r²SCAN predicts that Tl2TiW3O12 (C2) has an electrons per atom (filled shells, W 5d) of 3.1, a band centre from the valence band top (filled shells, W 5d) of -4.09 eV, an electrons per atom (filled shells, O 2p) of 4.8 and a band centre from the valence band top (filled shells, O 2p) of -2.33 eV. r²SCAN+U predicts that Fe2RhO6 (P4_2/mnm) has an electrons per atom (filled shells, Fe 3d) of 5.6, a band centre from the Fermi level (filled shells, Fe 3d) of -6.29 eV, an electrons per atom (filled shells, Rh 4d) of 6.7, a band centre from the Fermi level (filled shells, Rh 4d) of -4.21 eV, an electrons per atom (filled shells, O 2p) of 4.9 and a band centre from the Fermi level (filled shells, O 2p) of -3.53 eV. r²SCAN gives TbNiSn (Pnma) an electrons per atom (filled shells, Sn 5p) of 3.1 and a band centre from the Fermi level (filled shells, Sn 5p) of -2.64 eV. r²SCAN gives CaPt5Ga2 (Immm) an electrons per atom (filled shells, Pt 5d) of 9.0, a band centre from the Fermi level (filled shells, Pt 5d) of -3.27 eV, an electrons per atom (filled shells, Ga 4s) of 1.3, a band centre from the Fermi level (filled shells, Ga 4s) of -7.23 eV, an electrons per atom (filled shells, Ga 4p) of 2.3 and a band centre from the Fermi level (filled shells, Ga 4p) of -4.22 eV. r²SCAN gives TbIrGe (Pnma) an electrons per atom (filled shells, Tb 5d) of 2.2, a band centre from the Fermi level (filled shells, Tb 5d) of -2.75 eV, an electrons per atom (filled shells, Ir 5d) of 8.0, a band centre from the Fermi level (filled shells, Ir 5d) of -2.88 eV, an electrons per atom (filled shells, Ge 4s) of 1.3 and a band centre from the Fermi level (filled shells, Ge 4s) of -9.43 eV. r²SCAN predicts that Ra2Al2O5 (Ima2) has an electrons per atom (filled shells, Al 3p) of 0.8, a band centre from the valence band top (filled shells, Al 3p) of -3.64 eV, an electrons per atom (filled shells, O 2p) of 5.3 and a band centre from the valence band top (filled shells, O 2p) of -1.92 eV. r²SCAN gives Ca8Mg2Zn (C2/m) an electrons per atom (filled shells, Zn 3d) of 10 and a band centre from the Fermi level (filled shells, Zn 3d) of -7.07 eV. r²SCAN gives NiRh4ZnAl2 (P4/mmm) an electrons per atom (filled shells, Ni 3d) of 8.6, a band centre from the Fermi level (filled shells, Ni 3d) of -2.54 eV, an electrons per atom (filled shells, Rh 4d) of 8.5, a band centre from the Fermi level (filled shells, Rh 4d) of -2.75 eV, an electrons per atom (filled shells, Zn 3d) of 10 and a band centre from the Fermi level (filled shells, Zn 3d) of -7.19 eV. r²SCAN+rVV10 gives BaGa2As2 (P2/m) an electrons per atom (filled shells, Ba 5p) of 6.0, a band centre from the valence band top (filled shells, Ba 5p) of -14.21 eV, an electrons per atom (filled shells, Ga 4s) of 1.1, a band centre from the valence band top (filled shells, Ga 4s) of -7.05 eV, an electrons per atom (filled shells, Ga 4p) of 1.9 and an electrons per atom (filled shells, As 4s) of 1.6. r²SCAN gives Cu3ScTe3 (R-3) an electrons per atom (filled shells, Te 5p) of 4.7 and a band centre from the valence band top (filled shells, Te 5p) of -3.74 eV. r²SCAN predicts that Y2Zn6Ge3 (P-62m) has an electrons per atom (filled shells, Ge 4p) of 3.8 and a band centre from the Fermi level (filled shells, Ge 4p) of -3.52 eV. r²SCAN gives EuCr2B6 (Immm) an electrons per atom (filled shells, B 2p) of 2.4 and a band centre from the Fermi level (filled shells, B 2p) of -4.91 eV.